DFT results

| Crystal | Space group | Case | Theory | Surface energy [J/m2] |
|---|---|---|---|---|
| half-Heusler ZrNiSn | F-43m | (111) surface, no spin | r2SCAN | 1.89 |